Simulation summary

## AlIn5PAs5 (space group Pm, monoclinic)
DFT (PBEsol) results
enthalpy of mixing ΔH_mix from the Pm end members In6PAs5 and Al6PAs5: 11.19 meV per atom